Calculated properties

Calculations on trigonal MgZn$_2$N$_2$ (P-3m1) with DFT-HSE06 yield a computed band gap E$_g$ of 1.45 eV. With DFT-r2SCAN, we obtain for rhombohedral SnTe$_3$ (R-3m) a computed band gap E$_g$ of 0.00 eV. Calculations on In2Se2S (R-3m) with DD-r2SCANH with spin-orbit coupling yield a computed band gap E$_g$ of 0.98 eV. With DFT-HSE06, we obtain for orthorhombic Tl$_2$HfO$_3$ (Pnma) a computed band gap E$_g$ of 1.93 eV. With DFT-HSE06, we obtain for Ru2Si3 (Pbcn) a computed band gap E$_g$ of 1.09 eV. Experimentally, it has a band gap of 0.7 eV (orthorhombic, resistivity vs temperature). With DFT-HSE06, we obtain for orthorhombic In$_3$AlO$_6$ (Pnma) a computed band gap E$_g$ of 2.91 eV. Calculations on triclinic cesium ditungstate (P-1) with G0W0 with spin-orbit coupling yield a computed band gap E$_g$ of 7.46 eV. With r2SCANh, we obtain for orthorhombic BaPb$_2$Hf$_2$S$_7$ (Cmc2$_1$) a computed band gap E$_g$ of 2.00 eV.